Simulation summary

At the ωB97M-V//r²SCAN+rVV10 level, the reaction Zr(PEt3)* + PEt3(g) → Zr(PEt3)2* at the added Zr atom (originally bonded to 6 F) on β-ZrF4(100) with one extra ZrF4 unit (surface unit cell of 1.54 nm²) (remark: not checked against measurements; a state may be metastable; crowded by its periodic images) shows a ΔE_uptake of the ligand of -1.24 eV.

At the ωB97M-V//r²SCAN+rVV10 level, the reaction Ga(OH)2* + F* + H2O(g) → Ga(OH)3* + HF(g) at a top Ga atom (originally bonded to 5 F) on GaF3(01-12) at its fivefold site (2.01 nm² cell) (remark: not checked against measurements) shows a ΔE_uptake of the ligand of 0.05 eV.

According to r²SCAN+rVV10, the reaction Al* + NMe3(g) → Al(NMe3)* at a top Al atom (originally bonded to 6 F) on α-AlF3(01-12) at its sixfold-coordinated site (surface unit cell of 1.92 nm²) (remark: not checked against measurements; a state may be metastable) has a ΔE_uptake of the ligand of -1.72 eV.

According to HSE06-D3(BJ)//r²SCAN+rVV10, the reaction Al(Me2amd)* + F* + H(Me2amd)(g) → Al(Me2amd)2* + HF(g) (Me2amd = N,N'-dimethylacetamidinate) at a top Al atom (originally bonded to 3 F and 3 O) on surface-fluorinated α-Al2O3(0001), 10.2 F nm⁻² (rebuilt surface structure, A_cell = 1.37 nm²) (remark: not checked against measurements; the surface has many rebuilt forms, and lower ones may exist) has a ΔE_uptake of the ligand of -0.10 eV.

At the RPBE//r²SCAN+rVV10 level, the reaction Ga(OiPr)* + Cl* + iPrOH(g) → Ga(OiPr)2* + HCl(g) at a top Ga atom (originally bonded to 3 N and 2 Cl) on GaN(0001):Cl (3 Cl per 4 top Ga) (surface unit cell of 1.05 nm²) (remark: not checked against measurements; a state may be metastable; the polar slab has an unscreened field) shows a ΔE_uptake of the ligand of 1.69 eV.

According to rev-vdW-DF2//r²SCAN+rVV10, the reaction Ni* + Hhfac(g) → Ni(hfac)* + 0.5 H2(g) at the added Ni atom (originally bonded to 3 Ni) on Ni(111) with an adatom (1.30 nm² cell) (remark: not checked against measurements) has a ΔE_uptake of the ligand of -1.47 eV.

At the r²SCAN+rVV10 level, the reaction Ag* + Cl* + H(Me2amd)(g) → Ag(Me2amd)* + HCl(g) (Me2amd = N,N'-dimethylacetamidinate) at a top Ag atom (originally bonded to 4 Cl) on AgCl (100) surface (surface unit cell of 1.81 nm²) (remark: not checked against measurements; the whole slab distorted, so it may not be the real surface) shows a ΔE_uptake of the ligand of 0.50 eV.

At the rev-vdW-DF2//r²SCAN+rVV10 level, the reaction In(OiPr)* + F* + iPrOH(g) → In(OiPr)2* + HF(g) at a top In atom (originally bonded to 3 O and 3 F) on In2O3(111) (bixbyite, Ia-3, fluorinated surface, 3.4 F/nm²) (surface unit cell of 1.78 nm²) (remark: not checked against measurements) shows a ΔE_uptake of the ligand of 0.01 eV.

At the r²SCAN+rVV10 level, the reaction Hf(Me2amd)2* + F* + H(Me2amd)(g) → Hf(Me2amd)3* + HF(g) (Me2amd = N,N'-dimethylacetamidinate) at a top Hf atom (originally bonded to 6 F) on HfF4(-111) (1.78 nm² cell) (remark: not checked against measurements; a state may be metastable) shows a ΔE_uptake of the ligand of 1.27 eV.

According to rev-vdW-DF2//r²SCAN+rVV10, the reaction CdCl* + F* + HCl(g) → CdCl2* + HF(g) at a top Cd atom (originally bonded to 7 F) on CdF2 (111) surface (surface unit cell of 1.50 nm²) (remark: not checked against measurements) has a ΔE_uptake of the ligand of -0.69 eV.

According to rev-vdW-DF2//r²SCAN+rVV10, the reaction Sn(SCH3)* + F* + CH3SH(g) → Sn(SCH3)2* + HF(g) at a top Sn atom (originally bonded to 5 O and 1 F) on rutile-structured SnO2(110) after surface fluorination to 9.3 F/nm² (surface unit cell of 1.29 nm²) (remark: not checked against measurements; a state may be metastable; a structure isn't fully relaxed; its electronic state is in doubt; sensitive to the slab's thickness) has a ΔE_uptake of the ligand of 1.65 eV.

At the rev-vdW-DF2//r²SCAN+rVV10 level, the reaction Ba* + PMe3(g) → Ba(PMe3)* at a top Ba atom (originally bonded to 7 F) on BaF2 (111) surface (surface unit cell of 1.48 nm²) (remark: not checked against measurements) shows a ΔE_uptake of the ligand of -0.46 eV.

According to HSE06-D3(BJ)//r²SCAN+rVV10, the reaction Zr(CH3COO)3* + CH3COOH(g) → Zr(CH3COO)4* + H* (on O) at a top Zr atom (originally bonded to 6 O) on adsorbate-free m-ZrO2(-111) (surface unit cell of 1.33 nm²) (remark: not checked against measurements; a state may be metastable) has a ΔE_uptake of the ligand of -0.50 eV.

According to rev-vdW-DF2//r²SCAN+rVV10, the reaction Y(CH3COO)2* + CH3COOH(g) → Y(CH3COO)3* + H* (on O) at a top Y atom (originally bonded to 5 O) on bare bixbyite Y2O3(111) (1.94 nm² cell) (remark: not checked against measurements; a state may be metastable) has a ΔE_uptake of the ligand of -2.45 eV.

According to HSE06-D3(BJ)//r²SCAN+rVV10, the reaction La* + Cl* + CH3OH(g) → La(OCH3)* + HCl(g) at a top La atom (originally bonded to 8 Cl) on LaCl3 (10-10) surface (surface unit cell of 1.96 nm²) (remark: not checked against measurements) has a ΔE_uptake of the ligand of 0.60 eV.

At the r²SCAN+rVV10 level, the reaction Zn(Me2amd)* + Cl* + H(Me2amd)(g) → Zn(Me2amd)2* + HCl(g) (Me2amd = N,N'-dimethylacetamidinate) at a top Zn atom (originally bonded to 4 Cl) on exposed (100) plane of delta-phase ZnCl2 (surface unit cell of 1.82 nm²) (remark: not checked against measurements; a state may be metastable) shows a ΔE_uptake of the ligand of 0.83 eV.